Calculated properties

ordered Ba0.75Sr0.25Mg [P4/mmm] was studied in HSE06 hybrid DFT, where its computed bandgap equals 0.0 eV. intermetallic Ir2Co8NiRh [C2] was studied in r2SCAN meta-GGA, where its near-Fermi-level density of states (DOS, window half-width ≈ 0.4 eV) equals 0.962 states/eV per atom, its spin polarisation near the Fermi level equals -57.07 % and its largest single-site spin moment (m_max) equals 1.969 μ_B.